{"formula": "PbSe4Sn3", "sg": "Pm-3m", "xc": "PBE", "energy of mixing from PbSe and SnSe in the Fm-3m structure [meV/atom]": 5.241}